First-principles data

trigonal AlPSiS in P3m1, #156 by DFT (LDA) (remark: without LO-TO splitting) → top zone-centre optical mode 537 cm^-1